Calculated properties

r²SCAN gives an atomically thin sheet of GeBrI (+1.5% biaxial strain in its plane) (remark: doubtful) an electron affinity of 4.23 eV.
PBE gives an atomically thin sheet of WSTe (remark: doubtful) an electron affinity of 3.07 eV.
HSE06@PBE predicts that an atomically thin sheet of In4AlGaS6 (on the lattice of In4AlGaSe6) (remark: doubtful) has an electron affinity of 4.51 eV.
PBEsol predicts that a sheet of In2Ga2S3Te has an electron affinity of 4.10 eV.
HSEsol gives an atomically thin sheet of ordered W0.5Mo0.5S2 an electron affinity of 4.10 eV.
HSE06 predicts that a sheet of ScGe2SbS5 (+1% uniaxial strain along a shortest lattice vector) (remark: doubtful) has an electron affinity of 5.66 eV.
PBEsol predicts that an atomically thin sheet of lead iodide (PbI2) (-1% biaxial strain in its plane) has an electron affinity of 3.79 eV.
PBE gives an atomically thin sheet of ordered WSe1.5Te0.5 (remark: doubtful) an electron affinity of 3.77 eV.
r²SCAN predicts that an atomically thin sheet of SnBiSbTe4 (remark: doubtful) has an electron affinity of 4.28 eV.
MS2 gives an atomically thin sheet of ZrTiP2Cl2 (remark: doubtful) an electron affinity of 4.79 eV.
HSE06@PBE gives an atomically thin sheet of Sn3S5Se (remark: doubtful) an electron affinity of 4.99 eV.
PBE gives an atomically thin sheet of VCrCl6 (+1% uniaxial strain in its plane, at right angles to a shortest lattice vector, other dimensions held) (remark: doubtful: a control may not isolate what it is meant to, or may not be quite as described) an electron affinity of 5.90 eV.
HSE06 gives an atomically thin sheet of PbFI an electron affinity of 3.99 eV.
PBEsol+D3(BJ) gives a sheet of Sn2SbPCl2 (remark: doubtful) an electron affinity of 4.41 eV.
PBEsol predicts that an atomically thin sheet of BiSbTe3 has an electron affinity of 4.40 eV.
PBEsol predicts that a sheet of GeO has an electron affinity of 3.50 eV.
PBE0@PBE predicts that an atomically thin sheet of ordered Ge0.5Sn0.5Se2 (+1.6% biaxial strain in its plane) has an electron affinity of 5.25 eV.
PBE predicts that an atomically thin sheet of bismuth telluride (Bi2Te3) has an electron affinity of 4.25 eV.
HSE06 gives an atomically thin sheet of ordered HfS0.5Se1.5 an electron affinity of 4.88 eV.
HSE06@PBE gives an atomically thin sheet of Mo3S4Se2 (+0.5% biaxial strain in its plane) (remark: doubtful) an electron affinity of 3.82 eV.
rev-vdW-DF2 gives an atomically thin sheet of tungsten disulfide (WS2) an electron affinity of 4.01 eV.
rSCAN predicts that an atomically thin sheet of boron nitride (BN) has an electron affinity of 0.88 eV.
PBE0@PBE predicts that a sheet of WSeTe (-2% biaxial strain in its plane) (remark: doubtful) has an electron affinity of 3.29 eV.
r²SCAN predicts that an atomically thin sheet of molybdenum diselenide (MoSe2) has an electron affinity of 4.02 eV.